{"compound": "bcc V", "system": "+1.5% uniaxial deformation along [111]", "method": "LDA", "remark": "doubtful: the average over energy may be far from the value at the Fermi level itself, and can even change the other way", "density of states within about 0.2 eV of the Fermi energy [states/eV per atom]": 1.807}
{"compound": "CuInSn", "space_group": "P63mc", "method": "HISS", "density of states within about 0.2 eV of the Fermi energy [states/eV per atom]": 0.365}
{"compound": "Sr2Al3Ge", "space_group": "R-3m", "method": "rSCAN", "density of states within about 0.2 eV of the Fermi energy [states/eV per atom]": 0.400}
{"compound": "tetragonal NbAu₆Ga intermetallic", "space_group": "P4/mmm, no. 123", "method": "LDA", "density of states within about 0.2 eV of the Fermi energy [states/eV per atom]": 0.758}
{"compound": "orthorhombic SrAgZn₂Al intermetallic", "space_group": "Imm2, no. 44", "method": "SCAN", "density of states within about 0.2 eV of the Fermi energy [states/eV per atom]": 0.491}
{"compound": "cubic NbCo₂Cu intermetallic", "space_group": "Fm3̄m, no. 225", "system": "biaxial ε∥ = -1.5%, (001) plane", "method": "PBEsol", "density of states within about 0.2 eV of the Fermi energy [states/eV per atom]": 0.373, "mean carrier speed at the Fermi energy [10⁵ m/s]": 3.583, "elastic strain energy [meV atom⁻¹]": 0.120, "direction-averaged in-plane stress σip (positive for tension) [GPa]": -0.063}
{"compound": "NbMnPt2", "space_group": "I4/mmm", "method": "LDA", "remark": "not the ground state", "density of states within about 0.2 eV of the Fermi energy [states/eV per atom]": 0.685, "mean carrier speed at the Fermi energy [10⁵ m/s]": 4.069, "spin polarization around the Fermi energy [%]": -23.15, "maximum local spin moment [μ_B]": 2.809}
{"compound": "orthorhombic PtCu₃ intermetallic", "space_group": "Cmmm, no. 65", "system": "with the lattice vectors of PtPd₃", "method": "PBEsol", "density of states within about 0.2 eV of the Fermi energy [states/eV per atom]": 0.447, "mean carrier speed at the Fermi energy [10⁵ m/s]": 5.813, "direction-averaged Drude plasma frequency [eV]": 5.697, "⟨ρλ⟩ (orientational average) [10⁻¹⁶ Ω m²]": 10.38}